Relaxed structures from a DFT study of interstitial O in a stack of monoclinic HfO2(010) between TiN(001) electrodes with 3.7 more O per nm²

They can include metastable forms and reference structures, such as a clean host or a free molecule. Learned potentials proposed many of the starting structures, and made any amorphous part.

A periodic cell (Hf56N60O121Ti60), relaxed in r2SCAN:
297
Lattice="10.59 0 0 3.6134 10.0883 0 -0.6001 1.0899 30.2853" pbc="T T T"
N 8.747 0.358 0.043
N 4.668 1.217 0.1
N 11.133 2.067 0.096
N 7.014 2.897 0.1
N 2.924 3.762 0.062
N 9.384 4.548 0.118
N 11.788 6.221 0.079
N 7.652 7.098 0.091
N 3.515 7.977 0.068
N 10.008 8.759 0.136
N 5.904 9.668 0.086
N 5.296 5.444 0.158
N 6.716 0.797 2.12
N 2.6 1.647 2.112
N 9.079 2.473 2.116
N 4.964 3.318 2.118
N 11.452 4.157 2.118
N 7.334 4.999 2.146
N 3.23 5.855 2.121
N 9.704 6.663 2.118
N 5.592 7.546 2.108
N 12.063 8.352 2.113
N 7.961 9.205 2.141
N 3.841 10.054 2.106
Ti 8.77 0.364 2.159
Ti 4.662 1.202 2.18
Ti 11.133 2.064 2.156
Ti 7.021 2.911 2.185
Ti 2.907 3.751 2.17
Ti 9.393 4.564 2.181
Ti 5.291 5.437 2.195
Ti 11.764 6.244 2.182
Ti 7.646 7.104 2.19
Ti 3.532 7.968 2.175
Ti 10.008 8.77 2.189
Ti 5.9 9.646 2.17
Ti 9.085 2.469 4.249
Ti 4.964 3.317 4.243
Ti 5.592 7.54 4.232
Ti 12.064 8.371 4.245
N 8.769 0.377 4.269
Ti 6.718 0.792 4.274
N 4.657 1.22 4.268
Ti 2.596 1.647 4.261
N 11.135 2.062 4.267
N 7.026 2.896 4.275
N 2.913 3.747 4.259
Ti 11.453 4.156 4.29
N 9.393 4.573 4.271
Ti 7.334 4.988 4.301
N 5.281 5.427 4.271
Ti 3.228 5.854 4.275
N 11.758 6.264 4.267
Ti 9.698 6.674 4.259
N 7.646 7.101 4.263
N 3.534 7.955 4.263
N 10.014 8.78 4.276
Ti 7.962 9.211 4.292
N 5.901 9.632 4.26
Ti 3.842 10.058 4.286
Ti 2.919 3.757 6.348
Ti 5.28 5.423 6.345
Ti 7.635 7.092 6.339
Ti 8.772 0.375 6.379
N 6.714 0.792 6.423
Ti 4.651 1.238 6.356
N 2.598 1.642 6.417
Ti 0.545 2.074 6.377
N 9.087 2.473 6.429
Ti 7.026 2.882 6.364
N 4.966 3.323 6.395
N 11.454 4.175 6.423
Ti 9.396 4.558 6.359
N 7.334 4.982 6.426
N 3.222 5.864 6.416
Ti 11.754 6.283 6.352
N 9.696 6.673 6.411
N 5.592 7.529 6.388
Ti 3.535 7.964 6.354
N 12.065 8.37 6.418
Ti 10.02 8.778 6.364
N 7.963 9.211 6.417
Ti 5.906 9.618 6.351
N 3.848 10.054 6.419
N 8.772 0.373 8.439
N 4.646 1.224 8.437
N 7.023 2.86 8.446
N 2.919 3.768 8.4
N 5.275 5.43 8.443
N 7.627 7.086 8.37
N 3.544 7.978 8.417
N 5.913 9.63 8.437
N 0.568 2.081 8.493
N 9.412 4.55 8.466
N 11.729 6.306 8.455
N 10.002 8.767 8.474
Ti 7.979 9.257 8.541
Ti 6.749 0.851 8.567
Ti 2.572 1.602 8.553
Ti 4.861 3.337 8.64
Ti 11.506 4.241 8.574
Ti 7.299 4.907 8.561
Ti 3.262 5.946 8.556
Ti 9.64 6.622 8.558
Ti 5.703 7.506 8.64
Ti 3.826 9.98 8.566
Ti 9.173 2.493 8.667
Ti 11.974 8.352 8.698
O 4.795 3.279 10.449
O 9.241 6.662 10.43
O 1.242 4.263 10.524
O 7.287 4.513 10.482
O 3.218 6.379 10.459
O 5.813 7.584 10.456
O 8.167 9.34 10.512
O 3.62 9.859 10.55
O 6.989 0.921 10.565
O 2.374 1.512 10.552
O 9.405 2.264 10.581
O 11.734 8.563 10.601
Hf 0.751 2.485 11.41
Hf 6.397 2.741 11.423
Hf 9.788 8.375 11.417
Hf 4.202 8.035 11.461
Hf 12.419 10.471 11.621
Hf 8.054 5.646 11.946
Hf 7.1 10.477 11.888
Hf 2.563 5.247 11.986
O 5.063 1.504 12.533
O 10.271 1.437 12.784
O 4.136 6.535 12.793
O 9.551 6.816 12.778
O 5.639 9.163 12.781
O 10.978 9.288 12.918
O 7.666 1.716 12.989
O 1.126 3.927 12.982
O 6.506 4.105 12.972
O 9.074 4.297 12.979
O 2.97 9.051 12.952
O 3.749 4.088 13.107
O 8.329 9.155 13.059
O 2.315 1.582 13.153
O 12.169 6.501 13.171
O 6.86 6.603 13.218
Hf 5.228 5.395 14.02
Hf 10.532 5.451 13.983
Hf 4.405 10.415 14.031
Hf 9.715 10.53 14.008
Hf 7.904 3.229 14.432
Hf 12.32 8.217 14.422
Hf 2.547 3.162 14.513
Hf 7.056 8.194 14.475
O 6.213 2.135 15.134
O 10.635 7.222 15.071
O 0.91 2.028 15.247
O 5.368 7.122 15.199
O 9.308 4.5 15.469
O 3.168 9.558 15.503
O 5.85 9.585 15.516
O 8.506 9.604 15.524
O 4.021 4.549 15.576
O 1.344 4.564 15.563
O 6.687 4.575 15.593
O 11.12 9.631 15.551
O 3.581 2.056 15.856
O 8.826 2.067 15.859
O 2.659 7.117 15.88
O 8.029 7.138 15.921
Hf 5.254 3.165 16.614
Hf 10.519 3.155 16.606
Hf 4.381 8.171 16.61
Hf 9.724 8.241 16.582
Hf 7.097 10.469 17.035
Hf 12.39 10.474 17.049
Hf 2.624 5.42 17.06
Hf 7.944 5.421 17.062
O 10.122 6.188 17.212
O 5.199 1.456 17.739
O 10.461 1.452 17.764
O 4.294 6.491 17.765
O 1.234 3.999 18.101
O 6.517 4.033 18.103
O 5.644 9.085 18.062
O 8.285 9.126 18.148
O 10.955 9.058 18.087
O 3.866 4.021 18.165
O 9.152 4.052 18.171
O 3.006 9.079 18.157
O 9.295 6.718 18.314
O 6.864 6.514 18.424
O 2.547 1.435 18.494
O 7.834 1.441 18.501
O 1.739 6.467 18.574
Hf 5.269 5.413 19.194
Hf 4.44 10.459 19.189
Hf 9.732 10.467 19.199
Hf 10.653 5.379 19.27
Hf 2.601 3.136 19.632
Hf 7.884 3.156 19.646
Hf 7.029 8.195 19.611
Hf 12.354 8.199 19.666
O 0.889 2.072 20.348
O 6.171 2.087 20.343
O 5.351 7.112 20.359
O 10.73 7.084 20.456
O 4.013 4.534 20.685
O 9.329 4.523 20.699
O 3.187 9.582 20.679
O 5.828 9.572 20.727
O 8.475 9.58 20.668
O 11.116 9.587 20.741
O 1.37 4.516 20.758
O 6.667 4.538 20.759
O 8.02 7.107 21.024
O 3.535 2.075 21.085
O 8.844 2.075 21.071
O 2.735 7.117 21.084
Hf 10.531 3.127 21.804
Hf 5.225 3.16 21.795
Hf 4.398 8.187 21.783
Hf 9.692 8.189 21.785
Hf 2.635 5.41 22.235
Hf 7.932 5.444 22.228
Hf 7.081 10.451 22.215
Hf 12.382 10.47 22.228
O -0.129 1.454 22.992
O 5.135 1.482 22.975
O 4.309 6.493 22.985
O 9.592 6.517 22.997
O 1.204 4 23.295
O 3.836 4.01 23.305
O 6.487 4.036 23.312
O 9.16 4.058 23.327
O 2.999 9.074 23.297
O 5.647 9.053 23.262
O 8.294 9.079 23.266
O 10.96 9.071 23.27
O 7.796 1.507 23.589
O 1.621 6.496 23.593
O 6.942 6.506 23.625
O 2.492 1.405 23.674
Hf 9.77 10.463 24.325
Hf 5.281 5.418 24.378
Hf 10.594 5.404 24.386
Hf 4.426 10.382 24.388
Hf 2.614 3.088 24.811
Hf 7.927 3.202 24.802
Hf 7.101 8.22 24.821
Hf 12.377 8.168 24.81
O 5.494 7.003 25.649
O 6.408 1.943 25.691
O 10.774 7.101 25.652
O 8.583 9.523 25.735
O 1.053 1.811 25.83
O 3.998 4.452 25.776
O 3.25 9.318 25.808
O 11.205 9.685 25.839
O 1.353 4.338 25.896
O 9.365 4.564 25.867
O 5.818 9.511 25.86
O 9.039 2.087 26.04
O 2.789 6.787 25.986
O 8.215 7.07 26.023
O 6.693 4.446 26.053
O 3.653 2.016 26.288
Hf 9.782 8.357 26.834
Hf 5.222 3.132 26.946
Hf 4.263 7.975 26.864
Hf 10.502 3.146 27.197
Hf 7.96 1.044 27.412
Hf 2.542 5.246 27.39
Hf 8.131 5.579 27.364
Hf 5.926 10.876 27.404
O 9.901 1.262 28.239
O 11.185 5.055 28.216
O 6.338 2.014 28.279
O 1.726 2.611 28.255
O 8.712 3.754 28.27
O 4.156 4.281 28.313
O 5.03 9.1 28.336
O 11.09 9.353 28.297
O 6.522 6.029 28.369
O 3.068 6.965 28.366
O 9.113 7.239 28.364
O 7.529 10.341 28.377
Ti 10.944 5.266 30.117
Ti 6.626 6.11 30.182
Ti 11.411 9.377 30.247
Ti 7.465 10.28 30.184
Ti 3.155 11.124 30.151
Ti 6.141 1.927 30.272
Ti 1.965 2.68 30.254
Ti 8.502 3.636 30.255
Ti 4.348 4.363 30.28
Ti 2.687 6.996 30.258
Ti 9.064 7.674 30.265
Ti 5.027 8.708 30.256

A periodic cell (Hf56N60O121Ti60), relaxed in r2SCAN:
297
Lattice="10.59 0 0 3.6134 10.0883 0 -0.6001 1.0899 30.2853" pbc="T T T"
N 8.74 0.363 0.062
N 4.657 1.222 0.102
N 11.127 2.072 0.096
N 7.008 2.901 0.097
N 2.919 3.76 0.072
N 9.382 4.551 0.125
N 11.78 6.227 0.076
N 7.643 7.102 0.088
N 3.506 7.981 0.065
N 10.002 8.757 0.135
N 5.893 9.67 0.099
N 5.289 5.45 0.154
N 6.706 0.8 2.107
N 2.591 1.65 2.104
N 9.071 2.478 2.103
N 4.955 3.322 2.11
N 11.445 4.161 2.111
N 7.325 5.004 2.135
N 3.22 5.858 2.109
N 9.694 6.666 2.107
N 5.583 7.549 2.099
N 12.055 8.355 2.102
N 7.952 9.208 2.134
N 3.831 10.058 2.099
Ti 8.764 0.368 2.161
Ti 4.65 1.208 2.179
Ti 11.124 2.069 2.158
Ti 7.015 2.914 2.18
Ti 2.896 3.756 2.167
Ti 9.387 4.569 2.18
Ti 5.28 5.44 2.189
Ti 11.755 6.245 2.18
Ti 7.637 7.106 2.184
Ti 3.52 7.972 2.171
Ti 10.001 8.771 2.185
Ti 5.889 9.646 2.17
Ti 6.706 0.798 4.249
Ti 9.075 2.474 4.238
Ti 4.954 3.323 4.238
Ti 9.685 6.677 4.25
Ti 5.581 7.542 4.233
Ti 12.05 8.373 4.238
N 8.757 0.381 4.262
N 4.646 1.223 4.263
Ti 2.585 1.65 4.258
N 11.124 2.065 4.26
N 7.015 2.9 4.266
N 2.902 3.751 4.254
Ti 11.442 4.16 4.277
N 9.382 4.577 4.267
Ti 7.323 4.993 4.277
N 5.27 5.43 4.266
Ti 3.218 5.856 4.255
N 11.746 6.267 4.261
N 7.634 7.104 4.256
N 3.522 7.957 4.255
N 10.002 8.784 4.269
Ti 7.95 9.212 4.278
N 5.89 9.634 4.254
Ti 3.829 10.061 4.267
Ti 4.646 1.24 6.345
Ti 7.018 2.889 6.35
Ti 2.903 3.76 6.34
Ti 9.382 4.555 6.347
Ti 5.268 5.423 6.337
Ti 11.737 6.285 6.34
Ti 7.626 7.094 6.332
Ti 3.515 7.966 6.34
Ti 5.89 9.625 6.339
Ti 8.754 0.386 6.362
N 6.7 0.799 6.413
N 2.586 1.645 6.413
Ti 11.116 2.075 6.36
N 9.073 2.477 6.408
N 4.953 3.327 6.384
N 11.439 4.176 6.417
N 7.321 4.986 6.419
N 3.209 5.868 6.405
N 9.684 6.675 6.401
N 5.577 7.531 6.374
N 12.049 8.374 6.4
Ti 10.009 8.786 6.352
N 7.949 9.215 6.411
N 3.831 10.056 6.411
N 7.608 7.09 8.347
N 8.752 0.382 8.419
N 4.638 1.226 8.425
N 7.016 2.87 8.401
N 2.906 3.775 8.382
N 5.261 5.429 8.43
N 11.709 6.304 8.439
N 3.519 7.985 8.382
N 9.985 8.78 8.434
N 5.896 9.636 8.419
N 0.554 2.073 8.451
N 9.398 4.545 8.454
Ti 6.738 0.879 8.63
Ti 2.557 1.589 8.567
Ti 11.496 4.239 8.601
Ti 7.285 4.899 8.608
Ti 3.237 5.955 8.594
Ti 9.617 6.617 8.587
Ti 5.684 7.511 8.633
Ti 7.976 9.259 8.559
Ti 3.799 9.979 8.603
Ti 9.166 2.489 8.745
Ti 4.843 3.349 8.655
Ti 11.951 8.362 8.732
O 4.743 3.283 10.45
O 3.181 6.395 10.421
O 9.177 6.648 10.388
O 5.8 7.6 10.423
O 6.997 1.025 10.545
O 2.379 1.48 10.533
O 1.253 4.224 10.496
O 7.239 4.482 10.479
O 8.173 9.347 10.504
O 3.56 9.838 10.524
O 9.46 2.277 10.58
O 11.666 8.571 10.574
Hf 0.795 2.462 11.485
Hf 4.231 8.075 11.521
Hf 9.743 8.334 11.489
Hf 6.279 2.747 11.573
Hf 12.382 10.461 11.714
Hf 7.098 10.458 11.921
Hf 2.589 5.225 11.978
Hf 7.959 5.602 11.996
O 5.027 1.496 12.601
O 4.211 6.478 12.677
O 9.498 6.742 12.711
O 5.603 9.191 12.719
O 10.256 1.404 12.796
O 10.968 9.3 12.872
O 7.65 1.737 12.996
O 1.134 3.9 12.956
O 6.457 4.165 13.022
O 9.032 4.26 13.007
O 2.962 9.027 12.99
O 2.284 1.594 13.112
O 12.146 6.464 13.093
O 8.354 9.139 13.053
O 3.729 4.103 13.165
O 6.839 6.648 13.239
Hf 10.517 5.392 13.957
Hf 4.411 10.392 14.059
Hf 9.767 10.47 14.108
Hf 5.128 5.525 14.185
Hf 7.886 3.227 14.497
Hf 12.395 8.02 14.549
Hf 2.581 3.143 14.563
Hf 7.231 8.141 14.579
O 10.519 7.191 14.885
O 0.93 2.01 15.242
O 6.231 2.107 15.165
O 3.341 6.806 15.201
O 5.719 7.059 15.432
O 9.338 4.52 15.52
O 1.349 4.58 15.504
O 5.921 9.561 15.465
O 11.196 9.656 15.499
O 4.023 4.441 15.642
O 6.695 4.539 15.631
O 3.239 9.494 15.553
O 8.6 9.548 15.579
O 3.615 1.971 15.842
O 8.853 2.047 15.859
O 8.199 7.085 15.943
Hf 10.539 3.135 16.619
O 12.135 7.454 16.591
Hf 9.978 8.08 16.628
Hf 4.492 8.172 16.577
Hf 5.256 3.146 16.663
Hf 2.545 5.681 16.927
Hf 7.983 5.407 17.084
Hf 7.187 10.415 17.053
Hf 12.433 10.421 17.054
O 10.497 1.426 17.748
O 4.299 6.516 17.723
O 5.213 1.421 17.775
O 9.763 6.408 17.769
O 5.738 9.066 18.038
O 1.222 4.016 18.055
O 6.526 4.027 18.134
O 3.911 4.016 18.193
O 9.166 3.998 18.175
O 8.39 9.033 18.19
O 3.1 9.073 18.203
O 11.018 9.128 18.165
O 2.585 1.424 18.488
O 7.864 1.453 18.495
O 7.005 6.477 18.496
O 1.867 6.309 18.791
Hf 5.259 5.411 19.173
Hf 9.774 10.448 19.213
Hf 4.486 10.454 19.183
Hf 10.642 5.368 19.252
Hf 7.89 3.144 19.64
Hf 2.61 3.177 19.572
Hf 7.077 8.193 19.613
Hf 12.384 8.166 19.628
O 0.885 2.074 20.317
O 5.317 7.141 20.301
O 10.625 7.13 20.326
O 6.198 2.077 20.369
O 9.327 4.528 20.706
O 4.023 4.569 20.694
O 3.21 9.592 20.694
O 5.853 9.576 20.725
O 8.492 9.594 20.694
O 1.377 4.485 20.802
O 6.66 4.547 20.772
O 11.142 9.567 20.777
O 3.535 2.103 21.075
O 8.856 2.075 21.09
O 7.994 7.128 21.084
O 2.679 7.166 21.176
Hf 10.552 3.115 21.783
Hf 5.23 3.166 21.773
Hf 4.409 8.188 21.766
Hf 9.708 8.189 21.775
Hf 2.643 5.404 22.218
Hf 7.943 5.431 22.213
Hf 7.097 10.469 22.19
Hf 12.406 10.455 22.209
O -0.104 1.451 22.994
O 5.142 1.496 22.984
O 4.344 6.488 22.966
O 9.633 6.503 22.975
O 1.212 3.982 23.322
O 3.846 4.014 23.313
O 6.496 4.024 23.322
O 9.173 4.053 23.333
O 5.662 9.049 23.258
O 3.016 9.074 23.313
O 8.309 9.088 23.269
O 10.971 9.052 23.289
O 7.809 1.489 23.6
O 1.648 6.471 23.626
O 6.973 6.487 23.646
O 2.508 1.397 23.686
Hf 9.773 10.454 24.307
Hf 5.29 5.422 24.358
Hf 10.605 5.4 24.374
Hf 4.433 10.375 24.372
Hf 2.619 3.095 24.779
Hf 7.937 3.193 24.771
Hf 7.109 8.222 24.795
Hf 12.386 8.166 24.796
O 5.507 6.997 25.65
O 6.432 1.919 25.72
O 10.791 7.088 25.663
O 8.587 9.52 25.736
O 1.058 1.801 25.84
O 4.009 4.453 25.78
O 3.252 9.321 25.813
O 11.206 9.671 25.842
O 1.364 4.323 25.911
O 9.377 4.56 25.871
O 5.822 9.495 25.862
O 9.051 2.092 26.037
O 2.816 6.787 25.984
O 8.227 7.071 26.014
O 6.705 4.433 26.059
O 3.664 2.015 26.282
Hf 4.28 7.984 26.85
Hf 9.782 8.342 26.821
Hf 5.227 3.129 26.933
Hf 10.506 3.143 27.169
Hf 8.102 5.568 27.321
Hf 7.931 1.04 27.36
Hf 2.563 5.258 27.356
Hf 5.951 10.881 27.367
O 9.867 1.266 28.243
O 11.208 5.059 28.219
O 6.339 2.02 28.288
O 1.716 2.586 28.268
O 8.72 3.778 28.278
O 4.154 4.277 28.314
O 5.032 9.113 28.34
O 11.078 9.361 28.303
O 6.514 6.033 28.369
O 3.069 6.972 28.368
O 9.105 7.232 28.365
O 7.535 10.347 28.383
Ti 10.939 5.267 30.086
Ti 3.142 11.128 30.123
Ti 1.956 2.677 30.23
Ti 8.499 3.648 30.228
Ti 6.619 6.113 30.176
Ti 2.683 7.003 30.244
Ti 9.06 7.675 30.239
Ti 5.021 8.711 30.232
Ti 11.4 9.377 30.224
Ti 7.459 10.28 30.18
Ti 6.139 1.933 30.264
Ti 4.338 4.364 30.264

A periodic cell (Hf56N60O121Ti60), relaxed in r2SCAN:
297
Lattice="10.59 0 0 3.6134 10.0883 0 -0.6001 1.0899 30.2853" pbc="T T T"
N 8.743 0.358 0.064
N 4.662 1.217 0.103
N 11.129 2.067 0.095
N 7.011 2.895 0.102
N 2.922 3.755 0.074
N 9.386 4.546 0.127
N 11.783 6.222 0.075
N 7.646 7.097 0.09
N 3.51 7.977 0.063
N 10.005 8.752 0.136
N 5.896 9.665 0.101
N 5.291 5.444 0.154
N 6.71 0.793 2.111
N 2.594 1.642 2.103
N 9.075 2.471 2.105
N 4.959 3.315 2.111
N 11.448 4.154 2.111
N 7.33 4.996 2.139
N 3.225 5.851 2.107
N 9.698 6.659 2.109
N 5.587 7.542 2.099
N 12.059 8.348 2.101
N 7.956 9.201 2.135
N 3.835 10.051 2.098
Ti 8.768 0.361 2.161
Ti 4.654 1.2 2.18
Ti 11.127 2.061 2.158
Ti 7.019 2.906 2.183
Ti 2.899 3.749 2.168
Ti 9.391 4.562 2.181
Ti 5.285 5.433 2.19
Ti 11.76 6.239 2.178
Ti 7.641 7.101 2.185
Ti 3.524 7.966 2.17
Ti 10.005 8.765 2.186
Ti 5.893 9.638 2.171
Ti 9.079 2.465 4.24
Ti 4.958 3.312 4.242
Ti 3.222 5.846 4.247
Ti 5.585 7.532 4.235
Ti 12.057 8.363 4.237
N 8.762 0.371 4.261
Ti 6.71 0.788 4.258
N 4.65 1.214 4.265
Ti 2.589 1.641 4.251
N 11.128 2.056 4.261
N 7.019 2.89 4.271
N 2.906 3.741 4.256
Ti 11.446 4.151 4.277
N 9.387 4.567 4.268
Ti 7.329 4.982 4.283
N 5.274 5.42 4.267
N 11.751 6.257 4.261
Ti 9.691 6.668 4.254
N 7.639 7.095 4.256
N 3.527 7.947 4.254
N 10.007 8.775 4.271
Ti 7.954 9.204 4.281
N 5.894 9.625 4.255
Ti 3.835 10.051 4.267
Ti 4.644 1.229 6.348
Ti 2.903 3.748 6.341
Ti 5.268 5.409 6.337
Ti 11.746 6.272 6.341
Ti 7.631 7.082 6.333
Ti 3.52 7.947 6.339
Ti 5.894 9.619 6.34
Ti 8.765 0.371 6.361
N 6.707 0.785 6.419
N 2.589 1.636 6.413
Ti 0.532 2.065 6.36
N 9.079 2.465 6.411
Ti 7.026 2.873 6.356
N 4.958 3.314 6.386
N 11.443 4.166 6.417
Ti 9.39 4.545 6.351
N 7.327 4.972 6.421
N 3.213 5.852 6.4
N 9.69 6.666 6.404
N 5.583 7.518 6.373
N 12.055 8.361 6.399
Ti 10.015 8.773 6.356
N 7.953 9.203 6.413
N 3.838 10.043 6.409
N 8.762 0.365 8.42
N 4.636 1.211 8.418
N 0.554 2.062 8.442
N 7.028 2.847 8.426
N 2.906 3.763 8.395
N 5.266 5.413 8.429
N 11.712 6.293 8.431
N 7.62 7.072 8.353
N 3.527 7.966 8.373
N 9.995 8.767 8.449
N 5.898 9.628 8.422
N 9.405 4.539 8.457
Ti 6.755 0.84 8.602
Ti 2.549 1.592 8.6
Ti 4.855 3.329 8.643
Ti 11.491 4.232 8.615
Ti 7.3 4.895 8.594
Ti 3.24 5.931 8.625
Ti 9.626 6.621 8.576
Ti 5.684 7.489 8.616
Ti 7.967 9.258 8.563
Ti 3.81 9.964 8.598
Ti 9.176 2.473 8.746
Ti 11.971 8.342 8.744
O 4.813 3.232 10.428
O 3.123 6.377 10.408
O 9.24 6.682 10.416
O 5.804 7.561 10.401
O 2.358 1.514 10.54
O 1.201 4.252 10.516
O 7.317 4.498 10.475
O 8.149 9.361 10.504
O 3.568 9.796 10.513
O 7.009 0.917 10.553
O 9.455 2.262 10.595
O 11.7 8.541 10.591
Hf 6.396 2.721 11.475
Hf 4.299 8.093 11.538
Hf 9.775 8.4 11.467
Hf 0.805 2.517 11.576
Hf 12.429 10.456 11.707
Hf 7.125 10.5 11.923
Hf 2.456 5.311 12.027
Hf 8.104 5.628 11.957
O 5.084 1.522 12.571
O 4.099 6.468 12.637
O 5.632 9.229 12.682
O 10.27 1.401 12.81
O 9.626 6.85 12.756
O 10.994 9.307 12.912
O 7.686 1.733 12.992
O 1.079 3.978 13.028
O 6.506 4.093 12.95
O 2.998 9.04 12.972
O 2.283 1.647 13.098
O 3.684 4.099 13.064
O 9.056 4.356 13.113
O 6.84 6.608 13.081
O 8.337 9.18 13.078
O 12.152 6.533 13.297
Hf 5.191 5.374 13.94
Hf 4.457 10.399 14.103
Hf 9.746 10.511 14.062
Hf 10.417 5.628 14.221
Hf 2.537 3.191 14.543
Hf 7.92 3.241 14.501
Hf 12.479 8.2 14.549
Hf 7.126 8.024 14.563
O 5.181 7.24 14.803
O 0.927 2.032 15.247
O 6.239 2.128 15.159
O 8.653 6.818 15.223
O 4.032 4.539 15.534
O 6.657 4.619 15.515
O 11.018 7.124 15.47
O 5.927 9.645 15.46
O 11.191 9.631 15.511
O 9.323 4.461 15.618
O 1.368 4.556 15.615
O 3.264 9.548 15.557
O 8.557 9.551 15.571
O 3.593 2.044 15.847
O 8.863 2.025 15.848
O 2.887 7.102 15.915
Hf 5.253 3.176 16.616
O 6.8 7.433 16.558
Hf 4.667 8.068 16.593
Hf 9.787 8.236 16.603
Hf 10.532 3.151 16.655
Hf 7.848 5.688 16.941
Hf 7.141 10.437 17.039
Hf 2.671 5.439 17.066
Hf 12.459 10.459 17.062
O 5.219 1.446 17.727
O 9.589 6.554 17.731
O 10.48 1.45 17.793
O 4.451 6.427 17.763
O 1.217 4.046 18.122
O 6.507 4.042 18.066
O 5.712 9.139 18.134
O 11.021 9.102 18.065
O 3.862 4.017 18.162
O 9.18 4.059 18.187
O 3.077 9.058 18.182
O 8.381 9.094 18.202
O 2.567 1.465 18.481
O 7.866 1.459 18.503
O 12.289 6.501 18.492
O 7.148 6.338 18.787
Hf 5.334 5.39 19.249
Hf 10.546 5.436 19.17
Hf 4.469 10.454 19.196
Hf 9.771 10.489 19.196
Hf 2.587 3.155 19.62
Hf 7.898 3.211 19.587
Hf 7.077 8.192 19.622
Hf 12.364 8.213 19.617
O 6.165 2.107 20.327
O 5.322 7.15 20.322
O 10.604 7.161 20.306
O 0.9 2.086 20.355
O 4.021 4.544 20.692
O 9.315 4.588 20.701
O 3.193 9.607 20.691
O 8.492 9.617 20.694
O 11.139 9.601 20.738
O 6.665 4.519 20.817
O 1.355 4.556 20.753
O 5.836 9.583 20.761
O 3.528 2.097 21.104
O 8.844 2.122 21.062
O 2.691 7.136 21.078
O 7.964 7.194 21.176
Hf 5.234 3.151 21.791
Hf 10.533 3.165 21.762
Hf 4.398 8.204 21.763
Hf 9.702 8.209 21.777
Hf 2.63 5.414 22.198
Hf 7.94 5.457 22.227
Hf 7.09 10.457 22.202
Hf 12.397 10.504 22.193
O -0.121 1.484 22.983
O 5.14 1.499 22.998
O 4.323 6.505 22.959
O 9.636 6.522 22.981
O 1.212 4.002 23.296
O 3.836 4.029 23.309
O 6.481 4.035 23.348
O 9.168 4.073 23.334
O 5.649 9.049 23.273
O 3.001 9.096 23.288
O 8.308 9.1 23.291
O 10.969 9.082 23.269
O 7.797 1.514 23.593
O 1.643 6.495 23.596
O 2.498 1.404 23.686
O 6.962 6.493 23.671
Hf 9.771 10.46 24.317
Hf 5.273 5.44 24.358
Hf 10.607 5.413 24.369
Hf 4.42 10.397 24.36
Hf 2.619 3.104 24.773
Hf 7.932 3.21 24.774
Hf 7.102 8.231 24.809
Hf 12.383 8.181 24.779
O 6.438 1.924 25.729
O 5.5 7.004 25.665
O 10.792 7.099 25.65
O 1.055 1.813 25.835
O 4.008 4.461 25.782
O 3.245 9.335 25.794
O 8.587 9.529 25.753
O 11.205 9.675 25.835
O 1.365 4.333 25.898
O 9.38 4.57 25.87
O 5.809 9.506 25.861
O 9.05 2.099 26.033
O 2.809 6.8 25.971
O 8.226 7.079 26.021
O 6.705 4.439 26.073
O 3.666 2.023 26.273
Hf 4.267 8.003 26.845
Hf 9.785 8.344 26.823
Hf 5.228 3.138 26.935
Hf 10.509 3.146 27.165
Hf 2.567 5.268 27.346
Hf 8.104 5.569 27.322
Hf 7.929 1.045 27.354
Hf 5.957 10.89 27.361
O 9.865 1.265 28.239
O 11.216 5.058 28.216
O 6.339 2.024 28.29
O 1.714 2.583 28.267
O 8.725 3.778 28.278
O 4.151 4.279 28.314
O 5.033 9.118 28.338
O 11.082 9.364 28.299
O 6.519 6.03 28.376
O 3.07 6.976 28.361
O 9.112 7.23 28.366
O 7.536 10.35 28.383
Ti 10.944 5.262 30.084
Ti 3.146 11.123 30.116
Ti 1.958 2.673 30.236
Ti 8.505 3.642 30.23
Ti 6.623 6.108 30.179
Ti 2.687 6.997 30.247
Ti 9.065 7.67 30.24
Ti 5.023 8.708 30.228
Ti 11.403 9.374 30.222
Ti 7.461 10.276 30.18
Ti 6.14 1.929 30.262
Ti 4.34 4.359 30.264
